compound & space group & system & functional & remark & result \\
\hline
B4C & Cm & B vacancy, 2a (0.69, 0, 0.81) & r²SCAN with HSE06 band edges & further charges may be stable & (0/+) level relative to the valence band maximum 0.54 eV; (0/+) level's depth below the conduction band minimum 3.26 eV; (-/0) level relative to the valence band maximum 1.35 eV; (-/0) level's depth below the conduction band minimum 2.45 eV \\
melilite-type Ba2MgSi2O7 & - & Si-site P & r²SCAN with HSE06 band edges & further charges may be stable & (-/+) level relative to the valence band maximum 5.23 eV; (-/+) level's depth below the conduction band minimum 1.04 eV \\
In2Si2O7 & C2/m & In on the Si site & r²SCAN with HSE06 band edges & - & N_unpaired (q = +1) 0.00; N_unpaired (q = 0) 1; N_unpaired (q = -1) 0.00 \\
V2SiO5 & Fddd & - & r²SCAN+U & - & net magnetization 0.00 μB per atom \\
In7GeIrO8 & F-43m & self-localized electron & DFT-r2SCAN & no self-trapped carrier was found & E_trap 0.00 eV \\
β-Si3N4 & - & Si-site C & r²SCAN with HSE06 band edges & - & spectral width of the emission at room temperature (h⁺ capture, initial q = -1) 0.78 eV \\
Gd2S3-type Y2O3 & - & interstitial H, in the growth regime where the defect forms most readily & r²SCAN with HSE06 band edges & - & defect formation energy ΔHD,q (q = +1, EF = EV) -1.73 eV; defect formation energy ΔHD,q (q = -1, EF = EV) 4.83 eV \\
SmPdGa & Pnma & (001) slab, outermost layer Sm, subsurface Pd & DFT-r2SCAN & - & shift of the outer Sm atoms toward the vacuum, relative to the slab midplane -0.21 Å \\
CdGeN2 & I-42d & Ge-site Al & r²SCAN with HSE06 band edges & further charges may be stable & (-/0) level relative to the valence band maximum 0.40 eV; (-/0) level's depth below the conduction band minimum 1.62 eV \\
hexagonal FeInO3 & P63/mmc & (10-11) surface, ending in half a plane of In over 2 O, from the bulk band edges & r²SCAN+U & - & electron affinity χ 3.48 eV \\
B20 RuSi & - & (110) slab, outermost layer Si, subsurface RuSi & DFT-r2SCAN & - & shift of the outer Si atoms toward the vacuum, relative to the slab midplane -0.10 Å \\
AuInO2 & R-3m & (01-12) slab, outermost layer O, subsurface AuIn, from the bulk band edges & DFT-r2SCAN & - & electron affinity χ 4.89 eV \\